- MnCoSi2 (P21): r2SCAN meta-GGA bulk elastic modulus 206 GPa
- CuIn3Sb2Te2 (Cmm2, orthorhombic): r2SCAN+rVV10 bulk elastic modulus 46 GPa